TiNbGe (space group P4/nmm) was studied in PET-OMat-S (machine-learned potential), where its arithmetic mean of the Voigt and Reuss shear moduli equals 69.92 GPa, its VRH-averaged elastic modulus E equals 182.0 GPa, its C11 equals 212.8 GPa, its C12 equals 143.7 GPa, its C13 equals 86.68 GPa and its C33 equals 316.2 GPa.